First-principles data

formula & system & method & remark & result \\
\hline
the gas-phase ligand exchange InF3 + Si2H6 → InHF2 + SiH3SiH2F & - & transition-state theory with Eckart tunneling on r2SCAN-D4//ωB97X-D3(BJ) & not checked against measurements; overstated, as the saddle lies below the reactants & log10 k at 100 °C (high-pressure limit, k in cm³ molecule⁻¹ s⁻¹) -11.8; log10 k at 200 °C (high-pressure limit, k in cm³ molecule⁻¹ s⁻¹) -12.3; log10 k at 300 °C (high-pressure limit, k in cm³ molecule⁻¹ s⁻¹) -12.5; log10 k at 400 °C (high-pressure limit, k in cm³ molecule⁻¹ s⁻¹) -12.7 \\
gas-phase reaction NH3 + SiCl(OSiH3)3 → HCl + Si(NH2)(OSiH3)3 & second reactant: a molecular model of a chloride; surface modeled: silica & transition-state theory with Eckart tunneling on r2SCAN-D4//ωB97X-D3(BJ) & not checked against measurements & log10 k at 100 °C (high-pressure limit, k in cm³ molecule⁻¹ s⁻¹) -20.6; log10 k at 200 °C (high-pressure limit, k in cm³ molecule⁻¹ s⁻¹) -19.4; log10 k at 300 °C (high-pressure limit, k in cm³ molecule⁻¹ s⁻¹) -18.5; log10 k at 400 °C (high-pressure limit, k in cm³ molecule⁻¹ s⁻¹) -17.9 \\
the gas-phase protolysis WCl5 + HN(CH3)2 → W(N(CH3)2)Cl4 + HCl & - & transition-state theory with Eckart tunneling on PW6B95-D3(BJ)//ωB97X-D3(BJ) & the same calculation in ωB97M-V missed its lab check on rates; strong spin-orbit coupling is left out & log10 k at 100 °C (high-pressure limit, k in cm³ molecule⁻¹ s⁻¹) -17.4; log10 k at 200 °C (high-pressure limit, k in cm³ molecule⁻¹ s⁻¹) -16.7; log10 k at 300 °C (high-pressure limit, k in cm³ molecule⁻¹ s⁻¹) -16.3; log10 k at 400 °C (high-pressure limit, k in cm³ molecule⁻¹ s⁻¹) -15.9 \\
homogeneous gas-phase protolytic reaction between BCl3 and (CH3)2NNH2 producing BCl2NHN(CH3)2 and HCl & - & transition-state theory with Eckart tunneling on r2SCAN-D4//ωB97X-D3(BJ) & the same calculation in ωB97M-V missed its lab check on rates & log10 k at 100 °C (high-pressure limit, k in cm³ molecule⁻¹ s⁻¹) -14.9; log10 k at 200 °C (high-pressure limit, k in cm³ molecule⁻¹ s⁻¹) -14.9; log10 k at 300 °C (high-pressure limit, k in cm³ molecule⁻¹ s⁻¹) -14.8; log10 k at 400 °C (high-pressure limit, k in cm³ molecule⁻¹ s⁻¹) -14.8 \\
homogeneous gas-phase protolytic reaction between Al(CH3)3 and HCOOH producing Al(HCOO)(CH3)2 and CH4 & - & transition-state theory with Eckart tunneling on PW6B95-D3(BJ)//ωB97X-D3(BJ) & the same calculation in ωB97M-V missed its lab check on rates; in ωB97M-V at 300 °C it's limited by collisions, so only an upper bound; overstated, as the saddle lies below the reactants & log10 k at 100 °C (high-pressure limit, k in cm³ molecule⁻¹ s⁻¹) -9.4; log10 k at 200 °C (high-pressure limit, k in cm³ molecule⁻¹ s⁻¹) -9.3; log10 k at 300 °C (high-pressure limit, k in cm³ molecule⁻¹ s⁻¹) -9.3; log10 k at 400 °C (high-pressure limit, k in cm³ molecule⁻¹ s⁻¹) -9.6 \\
gas-phase abstraction Ir(EtCp)(chd) + H → Ir(cyclo[C(CHCH3)CHCHCHCH])(chd) + H2 & chd: 1,3-cyclohexadiene & transition-state theory with Eckart tunneling on r2SCAN-D4//ωB97X-D3(BJ) & not checked against measurements & log10 k at 100 °C (high-pressure limit, k in cm³ molecule⁻¹ s⁻¹) -9.9; log10 k at 200 °C (high-pressure limit, k in cm³ molecule⁻¹ s⁻¹) -10.1; log10 k at 300 °C (high-pressure limit, k in cm³ molecule⁻¹ s⁻¹) -10.1; log10 k at 400 °C (high-pressure limit, k in cm³ molecule⁻¹ s⁻¹) -10.2 \\
gas-phase oxidative addition Ir(EtCp) + CH3OH → IrH(CH3O)(EtCp) & - & transition-state theory with Eckart tunneling on ωB97M-V//ωB97X-D3(BJ) & this method missed its lab check on rates; needs a change of spin, so may be far slower; overstated, as the saddle lies below the reactants; may be far slower at low pressure; strong spin-orbit coupling is left out & log10 k (k in cm³ molecule⁻¹ s⁻¹, 100 °C, singlet path, high-pressure limit) -9.4; log10 k (k in cm³ molecule⁻¹ s⁻¹, 200 °C, singlet path, high-pressure limit) -9.5; log10 k (k in cm³ molecule⁻¹ s⁻¹, 300 °C, singlet path, high-pressure limit) -10.1; log10 k (k in cm³ molecule⁻¹ s⁻¹, 400 °C, singlet path, high-pressure limit) -10.8 \\
gas-phase ligand exchange NiCp2 + AlCl3 → NiCpCl + AlCpCl2 & - & transition-state theory with Eckart tunneling on PBE0-D3(BJ)//ωB97X-D3(BJ) & not checked against measurements; in ωB97M-V at 300 °C it's limited by the products' separation, so only an upper bound; overstated, as the saddle lies below the reactants & log10 k at 100 °C (high-pressure limit, k in cm³ molecule⁻¹ s⁻¹) -15.2; log10 k at 200 °C (high-pressure limit, k in cm³ molecule⁻¹ s⁻¹) -13.7; log10 k at 300 °C (high-pressure limit, k in cm³ molecule⁻¹ s⁻¹) -12.8; log10 k at 400 °C (high-pressure limit, k in cm³ molecule⁻¹ s⁻¹) -12.5 \\
the gas-phase oxidative addition Ru(CO)3 + CH3CH2I → Ru(C2H5)I(CO)3 & - & transition-state theory with Eckart tunneling on ωB97M-V//ωB97X-D3(BJ) & this method missed its lab check on rates; a lower saddle may exist; part of the path wasn't followed, so the barrier may be higher; overstated, as the saddle lies below the reactants; may be far slower at low pressure; backside and radical paths weren't searched & log10 k at 100 °C (high-pressure limit, k in cm³ molecule⁻¹ s⁻¹) -9.6; log10 k at 200 °C (high-pressure limit, k in cm³ molecule⁻¹ s⁻¹) -9.6; log10 k at 300 °C (high-pressure limit, k in cm³ molecule⁻¹ s⁻¹) -10.1; log10 k at 400 °C (high-pressure limit, k in cm³ molecule⁻¹ s⁻¹) -10.8 \\
gas-phase addition of HI to WO2Cl2 to form WO(OH)Cl2I & - & transition-state theory with Eckart tunneling on ωB97M-V//ωB97X-D3(BJ) & not checked against measurements; part of the path wasn't followed, so the barrier may be higher; may be far slower at low pressure & log10 k at 100 °C (high-pressure limit, k in cm³ molecule⁻¹ s⁻¹) -20.4; log10 k at 200 °C (high-pressure limit, k in cm³ molecule⁻¹ s⁻¹) -19.0; log10 k at 300 °C (high-pressure limit, k in cm³ molecule⁻¹ s⁻¹) -18.1; log10 k at 400 °C (high-pressure limit, k in cm³ molecule⁻¹ s⁻¹) -17.4 \\
gas-phase reaction Ru(C2H5)Cp(CO) + Si(OH)(NH2)3 → RuH(OSi(NH2)3)(C2H5)Cp(CO) & second reactant: a molecular model of a silanol on nitride; surface modeled: silicon nitride & transition-state theory with Eckart tunneling on ωB97M-V//ωB97X-D3(BJ) & not checked against measurements & log10 k at 100 °C (high-pressure limit, k in cm³ molecule⁻¹ s⁻¹) -28.3; log10 k at 200 °C (high-pressure limit, k in cm³ molecule⁻¹ s⁻¹) -25.8; log10 k at 300 °C (high-pressure limit, k in cm³ molecule⁻¹ s⁻¹) -24.1; log10 k at 400 °C (high-pressure limit, k in cm³ molecule⁻¹ s⁻¹) -22.9 \\
gas-phase reaction Hf(CH3O)3Cp + Si(OH)2(OSiH3)2 → Hf(OSi(OH)(OSiH3)2)(CH3O)2Cp + CH3OH & second reactant: a molecular model of a geminal silanol; surface modeled: silica & transition-state theory with Eckart tunneling on r2SCAN-D4//ωB97X-D3(BJ) & not checked against measurements; overstated, as the saddle lies below the reactants & log10 k at 100 °C (high-pressure limit, k in cm³ molecule⁻¹ s⁻¹) -12.6; log10 k at 200 °C (high-pressure limit, k in cm³ molecule⁻¹ s⁻¹) -13.9; log10 k at 300 °C (high-pressure limit, k in cm³ molecule⁻¹ s⁻¹) -14.7; log10 k at 400 °C (high-pressure limit, k in cm³ molecule⁻¹ s⁻¹) -15.2 \\
exchange reaction MoO2Br2(g) + SiH2Cl2(g) → MoH(O)2Br(g) + SiHBrCl2(g) & - & transition-state theory with Eckart tunneling on PBE0-D3(BJ)//ωB97X-D3(BJ) & not checked against measurements & log10 k at 100 °C (high-pressure limit, k in cm³ molecule⁻¹ s⁻¹) -28.6; log10 k at 200 °C (high-pressure limit, k in cm³ molecule⁻¹ s⁻¹) -25.8; log10 k at 300 °C (high-pressure limit, k in cm³ molecule⁻¹ s⁻¹) -23.9; log10 k at 400 °C (high-pressure limit, k in cm³ molecule⁻¹ s⁻¹) -22.6 \\
abstraction reaction Zn(C2H5)2 + H → Zn(C2H4)(C2H5) + H2 in the gas phase & - & transition-state theory with Eckart tunneling on PBE0-D3(BJ)//ωB97X-D3(BJ) & - & log10 k at 100 °C (high-pressure limit, k in cm³ molecule⁻¹ s⁻¹) -12.1; log10 k at 200 °C (high-pressure limit, k in cm³ molecule⁻¹ s⁻¹) -11.7; log10 k at 300 °C (high-pressure limit, k in cm³ molecule⁻¹ s⁻¹) -11.5; log10 k at 400 °C (high-pressure limit, k in cm³ molecule⁻¹ s⁻¹) -11.3 \\
insertion channel of the gas-phase SiCl2 + SiCl4 reaction leading to Si2Cl6 & - & transition-state theory with Eckart tunneling on r2SCAN-D4//ωB97X-D3(BJ) & the same calculation in ωB97M-V missed its lab check on rates; may be far slower at low pressure & log10 k at 100 °C (high-pressure limit, k in cm³ molecule⁻¹ s⁻¹) -19.9; log10 k at 200 °C (high-pressure limit, k in cm³ molecule⁻¹ s⁻¹) -18.8; log10 k at 300 °C (high-pressure limit, k in cm³ molecule⁻¹ s⁻¹) -18.0; log10 k at 400 °C (high-pressure limit, k in cm³ molecule⁻¹ s⁻¹) -17.5 \\
oxidative addition reaction Rh(acac)(g) + SiH2Cl2(g) → Rh(SiH2Cl)(acac)Cl(g) & acac: acetylacetonate & transition-state theory with Eckart tunneling on ωB97M-V//ωB97X-D3(BJ) & this method missed its lab check on rates; in ωB97M-V at 300 °C it's limited by collisions, so only an upper bound; a ground state's spin is unsure; needs a change of spin, so may be far slower; overstated, as the saddle lies below the reactants; may be far slower at low pressure & log10 k (k in cm³ molecule⁻¹ s⁻¹, 100 °C, singlet path, high-pressure limit) -9.6; log10 k (k in cm³ molecule⁻¹ s⁻¹, 200 °C, singlet path, high-pressure limit) -9.5; log10 k (k in cm³ molecule⁻¹ s⁻¹, 300 °C, singlet path, high-pressure limit) -9.5; log10 k (k in cm³ molecule⁻¹ s⁻¹, 400 °C, singlet path, high-pressure limit) -9.4 \\
abstraction reaction Ga(C2H5)3 + H → Ga(CH3CH)(C2H5)2 + H2 in the gas phase & - & transition-state theory with Eckart tunneling on ωB97M-V//ωB97X-D3(BJ) & - & log10 k at 100 °C (high-pressure limit, k in cm³ molecule⁻¹ s⁻¹) -13.0; log10 k at 200 °C (high-pressure limit, k in cm³ molecule⁻¹ s⁻¹) -12.5; log10 k at 300 °C (high-pressure limit, k in cm³ molecule⁻¹ s⁻¹) -12.1; log10 k at 400 °C (high-pressure limit, k in cm³ molecule⁻¹ s⁻¹) -11.7 \\
the gas-phase ligand exchange MoO2Br2 + Si2H6 → MoH(O)2Br + SiH3SiH2Br & - & transition-state theory with Eckart tunneling on PBE0-D3(BJ)//ωB97X-D3(BJ) & not checked against measurements & log10 k at 100 °C (high-pressure limit, k in cm³ molecule⁻¹ s⁻¹) -28.7; log10 k at 200 °C (high-pressure limit, k in cm³ molecule⁻¹ s⁻¹) -25.7; log10 k at 300 °C (high-pressure limit, k in cm³ molecule⁻¹ s⁻¹) -23.7; log10 k at 400 °C (high-pressure limit, k in cm³ molecule⁻¹ s⁻¹) -22.3 \\
gas-phase reaction Ru(dmbd)(CO)2 + Si(NH2)(OSiH3)3 → RuH(NHSi(OSiH3)3)(dmbd)(CO)2 & second reactant: a molecular model of an amino group on oxide; surface modeled: silicon oxynitride; dmbd: 2,3-dimethylbutadiene & transition-state theory with Eckart tunneling on PW6B95-D3(BJ)//ωB97X-D3(BJ) & not checked against measurements & log10 k at 100 °C (high-pressure limit, k in cm³ molecule⁻¹ s⁻¹) -26.7; log10 k at 200 °C (high-pressure limit, k in cm³ molecule⁻¹ s⁻¹) -24.9; log10 k at 300 °C (high-pressure limit, k in cm³ molecule⁻¹ s⁻¹) -23.7; log10 k at 400 °C (high-pressure limit, k in cm³ molecule⁻¹ s⁻¹) -22.8 \\
the gas-phase reaction Al(CH3CH(CH3)O)(CH3)2 + Si(OH)3(Si(OH)3) → Al(Si(OH)3)(CH3)2 + Si(OH)3(OCH(CH3)2) & second reactant: a molecular model of an oxygen vacancy, which is an Si-Si bond; surface modeled: silica & transition-state theory with Eckart tunneling on PW6B95-D3(BJ)//ωB97X-D3(BJ) & not checked against measurements; the pair has a much lower bound form, so the molecule may stay on the site instead; another of the model's groups binds in the highest saddle, which may lie too low; overstated, as the saddle lies below the reactants & log10 k at 100 °C (high-pressure limit, k in cm³ molecule⁻¹ s⁻¹) -13.9; log10 k at 200 °C (high-pressure limit, k in cm³ molecule⁻¹ s⁻¹) -14.8; log10 k at 300 °C (high-pressure limit, k in cm³ molecule⁻¹ s⁻¹) -15.3; log10 k at 400 °C (high-pressure limit, k in cm³ molecule⁻¹ s⁻¹) -15.7 \\
gas-phase addition of SiH4 to MoO2F2 to form Mo(SiH3O)(OH)F2 & - & transition-state theory with Eckart tunneling on CCSD(T)//ωB97X-D3(BJ) & not checked against measurements; needs a change of spin, so may be far slower; may be far slower at low pressure; a path in another spin may be far faster; its basis overbinds saddles with such heavy atoms, so the barrier is probably too low & log10 k (k in cm³ molecule⁻¹ s⁻¹, 100 °C, singlet path, high-pressure limit) -35.9; log10 k (k in cm³ molecule⁻¹ s⁻¹, 200 °C, singlet path, high-pressure limit) -31.3; log10 k (k in cm³ molecule⁻¹ s⁻¹, 300 °C, singlet path, high-pressure limit) -28.1; log10 k (k in cm³ molecule⁻¹ s⁻¹, 400 °C, singlet path, high-pressure limit) -25.9 \\
gas-phase ligand exchange Cu(P(CH3)3)(acac) + AlH3 → CuH(P(CH3)3) + AlH2(acac) & acac: acetylacetonate & transition-state theory with Eckart tunneling on PBE0-D3(BJ)//ωB97X-D3(BJ) & not checked against measurements; in ωB97M-V at 300 °C it's limited by collisions, so only an upper bound; overstated, as the saddle lies below the reactants & log10 k at 100 °C (high-pressure limit, k in cm³ molecule⁻¹ s⁻¹) -9.4; log10 k at 200 °C (high-pressure limit, k in cm³ molecule⁻¹ s⁻¹) -9.3; log10 k at 300 °C (high-pressure limit, k in cm³ molecule⁻¹ s⁻¹) -9.3; log10 k at 400 °C (high-pressure limit, k in cm³ molecule⁻¹ s⁻¹) -9.2 \\
homogeneous gas-phase protolytic reaction between MoO2I2 and HCOOH producing MoO2(HCOO)I and HI & - & transition-state theory with Eckart tunneling on PBE0-D3(BJ)//ωB97X-D3(BJ) & the same calculation in ωB97M-V missed its lab check on rates & log10 k at 100 °C (high-pressure limit, k in cm³ molecule⁻¹ s⁻¹) -21.9; log10 k at 200 °C (high-pressure limit, k in cm³ molecule⁻¹ s⁻¹) -20.3; log10 k at 300 °C (high-pressure limit, k in cm³ molecule⁻¹ s⁻¹) -19.3; log10 k at 400 °C (high-pressure limit, k in cm³ molecule⁻¹ s⁻¹) -18.5 \\
the gas-phase reaction HfCl4 + cyclo[OSiH2OSiH2] → Hf(OSiH2OSiH2Cl)Cl3 & second reactant: a molecular model of a siloxane ring of two Si; surface modeled: silica & transition-state theory with Eckart tunneling on ωB97M-V//ωB97X-D3(BJ) & not checked against measurements; overstated, as the saddle lies below the reactants & log10 k at 100 °C (high-pressure limit, k in cm³ molecule⁻¹ s⁻¹) -9.6; log10 k at 200 °C (high-pressure limit, k in cm³ molecule⁻¹ s⁻¹) -9.6; log10 k at 300 °C (high-pressure limit, k in cm³ molecule⁻¹ s⁻¹) -10.0; log10 k at 400 °C (high-pressure limit, k in cm³ molecule⁻¹ s⁻¹) -10.4 \\
the gas-phase ligand exchange SiCl4 + Al(N(CH3)2)3 → SiCl3N(CH3)2 + Al(N(CH3)2)2Cl & - & transition-state theory with Eckart tunneling on PW6B95-D3(BJ)//ωB97X-D3(BJ) & not checked against measurements & log10 k at 100 °C (high-pressure limit, k in cm³ molecule⁻¹ s⁻¹) -16.3; log10 k at 200 °C (high-pressure limit, k in cm³ molecule⁻¹ s⁻¹) -16.1; log10 k at 300 °C (high-pressure limit, k in cm³ molecule⁻¹ s⁻¹) -15.9; log10 k at 400 °C (high-pressure limit, k in cm³ molecule⁻¹ s⁻¹) -15.8 \\
protolytic cleavage of a ligand from MoCl5 by (CH3)3CNH2 yielding Mo((CH3)3CNH)Cl4 and HCl in the gas phase & - & transition-state theory with Eckart tunneling on r2SCAN-D4//ωB97X-D3(BJ) & the same calculation in ωB97M-V missed its lab check on rates & log10 k at 100 °C (high-pressure limit, k in cm³ molecule⁻¹ s⁻¹) -17.0; log10 k at 200 °C (high-pressure limit, k in cm³ molecule⁻¹ s⁻¹) -16.7; log10 k at 300 °C (high-pressure limit, k in cm³ molecule⁻¹ s⁻¹) -16.5; log10 k at 400 °C (high-pressure limit, k in cm³ molecule⁻¹ s⁻¹) -16.3 \\
homogeneous gas-phase protolytic reaction between SiH2Cl2 and HI producing SiHCl2I and H2 & - & transition-state theory with Eckart tunneling on PBE0-D3(BJ)//ωB97X-D3(BJ) & the same calculation in ωB97M-V missed its lab check on rates & log10 k at 100 °C (high-pressure limit, k in cm³ molecule⁻¹ s⁻¹) -32.2; log10 k at 200 °C (high-pressure limit, k in cm³ molecule⁻¹ s⁻¹) -28.1; log10 k at 300 °C (high-pressure limit, k in cm³ molecule⁻¹ s⁻¹) -25.4; log10 k at 400 °C (high-pressure limit, k in cm³ molecule⁻¹ s⁻¹) -23.4 \\
gas-phase oxidative insertion of Ir(cod)(acac) into Si2H6 to form Ir(SiH3)2(cod)(acac) & acac: acetylacetonate, cod: 1,5-cyclooctadiene & transition-state theory with Eckart tunneling on r2SCAN-D4//ωB97X-D3(BJ) & the same calculation in ωB97M-V missed its lab check on rates; may be far slower at low pressure & log10 k at 100 °C (high-pressure limit, k in cm³ molecule⁻¹ s⁻¹) -21.3; log10 k at 200 °C (high-pressure limit, k in cm³ molecule⁻¹ s⁻¹) -20.0; log10 k at 300 °C (high-pressure limit, k in cm³ molecule⁻¹ s⁻¹) -19.2; log10 k at 400 °C (high-pressure limit, k in cm³ molecule⁻¹ s⁻¹) -18.6 \\
gas-phase reaction Si(OCH3)3(CH2CH2CH3) + Si(NH2)4 → Si(NH2)3(NHSi(OCH3)2(CH2CH2CH3)) + CH3OH & second reactant: a molecular model of an amino group; surface modeled: silicon nitride & transition-state theory with Eckart tunneling on ωB97M-V//ωB97X-D3(BJ) & not checked against measurements & log10 k at 100 °C (high-pressure limit, k in cm³ molecule⁻¹ s⁻¹) -31.6; log10 k at 200 °C (high-pressure limit, k in cm³ molecule⁻¹ s⁻¹) -28.5; log10 k at 300 °C (high-pressure limit, k in cm³ molecule⁻¹ s⁻¹) -26.4; log10 k at 400 °C (high-pressure limit, k in cm³ molecule⁻¹ s⁻¹) -24.8 \\
gas-phase ligand exchange Ru(CH3)Cp(CO)2 + SiH2Cl2 → RuCpCl(CO)2 + SiH2ClCH3 & - & transition-state theory with Eckart tunneling on r2SCAN-D4//ωB97X-D3(BJ) & not checked against measurements; part of the path wasn't followed, so the barrier may be higher & log10 k at 100 °C (high-pressure limit, k in cm³ molecule⁻¹ s⁻¹) -34.6; log10 k at 200 °C (high-pressure limit, k in cm³ molecule⁻¹ s⁻¹) -30.4; log10 k at 300 °C (high-pressure limit, k in cm³ molecule⁻¹ s⁻¹) -27.7; log10 k at 400 °C (high-pressure limit, k in cm³ molecule⁻¹ s⁻¹) -25.8 \\
homogeneous gas-phase protolytic reaction between WF6 and CH3OH producing W(CH3O)F5 and HF & - & transition-state theory with Eckart tunneling on CCSD(T)//ωB97X-D3(BJ) & the same calculation in ωB97M-V missed its lab check on rates; its basis overbinds saddles with such heavy atoms, so the barrier is probably too low & log10 k at 100 °C (high-pressure limit, k in cm³ molecule⁻¹ s⁻¹) -21.0; log10 k at 200 °C (high-pressure limit, k in cm³ molecule⁻¹ s⁻¹) -19.5; log10 k at 300 °C (high-pressure limit, k in cm³ molecule⁻¹ s⁻¹) -18.5; log10 k at 400 °C (high-pressure limit, k in cm³ molecule⁻¹ s⁻¹) -17.7 \\
homogeneous gas-phase protolytic reaction between SiH2Cl2 and (CH3)2NNH2 producing SiHCl2NHN(CH3)2 and H2 & - & transition-state theory with Eckart tunneling on r2SCAN-D4//ωB97X-D3(BJ) & the same calculation in ωB97M-V missed its lab check on rates & log10 k at 100 °C (high-pressure limit, k in cm³ molecule⁻¹ s⁻¹) -31.9; log10 k at 200 °C (high-pressure limit, k in cm³ molecule⁻¹ s⁻¹) -28.6; log10 k at 300 °C (high-pressure limit, k in cm³ molecule⁻¹ s⁻¹) -26.3; log10 k at 400 °C (high-pressure limit, k in cm³ molecule⁻¹ s⁻¹) -24.7 \\